DFT results

We ran r2SCAN on Ba3CoIr2O9 (P63/mmc) and found that its largest atomic magnetic moment is 2.78 μ_B, its spontaneous magnetization is 0.40 T, its abs((N_↑ − N_↓)/(N_↑ + N_↓)) at E$_F$ is 100 % and its energy gain of the FM state over the most stable alternative spin configuration is 20 meV per magnetic atom.

We ran r2SCAN on a (010)-oriented surface of Cu$_2$MgSeSiTe$_3$ (No. 8) and found that its r2SCAN molecular adsorption energy of H$_2$ is -0.11 eV.

We ran r2SCAN on V2RuGe (F-43m) and found that its calculated band gap E$_g$ is 0.00 eV.

When the scandium tantalum carbide Sc$_5$TaC$_4$ (No. 8) is calculated with r2SCAN+rVV10, the largest atomic magnetic moment is 0.15 μ_B, the spontaneous magnetization is 0.05 T and the abs((N_↑ − N_↓)/(N_↑ + N_↓)) at E$_F$ is 7 %.

When the (011) surface of monazite-type LaAsO4 (P21/c) is calculated with r2SCAN, the surface energy γ is 0.56 J/m2.

We ran r2SCAN on ClGdO$_3$Se (No. 62) (remark: the magnetic order is undecided) and found that its largest atomic magnetic moment is 6.85 μ_B, its spontaneous magnetization is 0.00 T and its energy gain of the FM state over the most stable alternative spin configuration is 0.0 meV per magnetic atom.

When the double perovskite Cs2NaScCl6(1 1 1) surface is calculated with HSE06, as a correction to r2SCAN+rVV10 (remark: about 1.4 eV more on a face of like energy), the ionization potential from the HSE06 hybrid functional is 6.71 eV and the HSE06 electron affinity is 1.16 eV.

When a (100)-oriented surface of Ge$_2$MgP$_4$Zn (No. 82) is calculated with r2SCAN, the surface energy γ is 0.88 J/m2.

When a (010)-oriented surface of Ba$_4$Ge$_2$O (No. 11) is calculated with RPBE, the RPBE molecular adsorption energy of N$_2$ is -0.45 eV.

We ran r2SCAN+U on the zinc scandium molybdenum oxide ZnScMo$_3$O$_8$ (No. 9) (remark: the magnetic order is undecided) and found that its magnetic moment per atom is 0.00 Bohr magnetons per atom.

We ran G0W0 with spin-orbit coupling on Ge$_2$P$_2$S$_6$ (No. 7) and found that its calculated band gap E$_g$ is 3.27 eV.

We ran r2SCAN on the cadmium niobium nitride CdNb$_{15}$N$_{16}$ (No. 42) and found that its G is 189 GPa and its elastic modulus (E) is 474 GPa.

When the cadmium beryllium selenide CdBeSe$_2$ (No. 122) is calculated with r2SCAN+rVV10, the B$_0$ is 66 GPa.

When the magnesium gallium germanide Mg$_6$GaGe$_2$ (No. 71) is calculated with r2SCAN, the formation energy from the elements is -0.26 eV atom⁻¹.

When thortveitite-type Mn$_2$O$_7$P$_2$ (No. 12) is calculated with r2SCAN+U, the magnetic moment per atom is 0.00 Bohr magnetons per atom.

When LiIr$_2$Zn$_4$ intermetallic (No. 139) is calculated with r2SCAN, the volume per atom is 14.7 Å³/atom.

When the calcium zinc oxide Ca$_5$ZnO$_6$ (No. 12) is calculated with G₀W₀@r2SCAN (with r2SCAN's spin-orbit coupling added), the smallest direct bandgap in single-shot GW (G₀W₀) with spin–orbit effects is 5.87 eV and the calculated difference between the direct and fundamental band gaps (G0W0+SOC) is 0.00 eV.

We ran r2SCAN+rVV10 on the calcium magnesium telluride Ca$_3$MgTe$_4$ (No. 123) and found that its G is 28 GPa and its elastic modulus (E) is 69 GPa.

We ran r2SCAN on Co$_3$Sn$_7$ intermetallic (No. 229) and found that its volume per atom is 19.3 Å³/atom.

When GaCr4Te8 (F-43m) is calculated with r2SCAN, the crystallographic density D$_x$ is 5.97 g cm⁻³, the formation energy with respect to competing phases is 6 meV/atom, the cohesive energy is 3.12 eV atom⁻¹ and the electronic density of states at the Fermi level N(E$_F$) is 0.38 per eV per atom.

When the magnesium platinum germanide Mg$_2$Pt$_5$Ge (No. 65) is calculated with r2SCAN, the magnetic moment per atom is 0.00 Bohr magnetons per atom.

When a N$_{\mathrm{O}}$ center in La$_3$O$_{12}$Sb$_5$ (No. 217) is calculated with r2SCAN, against HSE06's band edges, the depth of the donor charge transition level from the CBM is 2.90 eV, the depth of the deepest nitrogen defect level is 1.60 eV and the acceptor charge transition level referenced to the VBM is 1.60 eV.

We ran r2SCAN+rVV10 on the silver zinc aluminum telluride AgZn$_2$AlTe$_4$ (No. 82) and found that its B$_0$ is 51 GPa.

We ran r2SCAN on a (310)-oriented surface of Magnéli phase O$_5$V$_3$ (No. 13) and found that its surface energy γ is 1.21 J/m2.

When a Zn$_{\mathrm{i}}$ center in S$_3$Sb$_4$Se$_3$ (No. 26) is calculated with the study of a defect (r2SCAN+rVV10, against HSE06's band edges), the mid-gap defect formation energy in the most favourable chemical-potential limit is 0.86 eV and the interstitial E$_f$ at E$_F$ = E$_g$/2 (elemental chemical potential) is -0.55 eV.

We ran r2SCAN on the (11-24) surface of ZnGeTeO6 (P-31c) and found that its VBM depth below vacuum is 6.80 eV.

We ran r2SCAN+rVV10 on BaBr4 (P-1) and found that its B$_0$ is 20 GPa.

We ran HSE06 on dolomite-type SrSn(BO3)2 (R-3) and found that its formation energy from the elements is -2.50 eV atom⁻¹.

We ran r2SCAN on NbO$_6$TeTl (No. 46) and found that its magnetic moment per atom is 0.00 Bohr magnetons per atom.

When the thallium barium telluride Tl$_2$BaTe$_2$ (No. 166) is calculated with optB86b-vdW, the formation energy from the elements is -0.89 eV atom⁻¹.

We ran r2SCAN, against HSE06's band edges on a Li$_{\mathrm{Sc}}$ center in scandium niobium oxide Sc$_{11}$Nb$_3$O$_{24}$ (No. 1) and found that its depth of the donor charge transition level from the CBM is 3.58 eV, its acceptor charge transition level referenced to the VBM is 1.34 eV and its deepest defect level measured from the nearest band edge is 1.34 eV.

We ran r2SCAN on a neutral Ir vacancy in Ir3Ga5 (P-4n2) (Ir-rich) and found that its energy of formation is 1.96 eV.